First-principles data

At the r²SCAN+U level, Al2VO4(AsO4) in C2 shows a shear elastic modulus of 21.2 GPa and a modulus of elasticity of 34.1 GPa.

According to r²SCAN+rVV10, MgCd2S3 in Immm has a shear elastic modulus of 44 GPa and a modulus of elasticity of 113 GPa.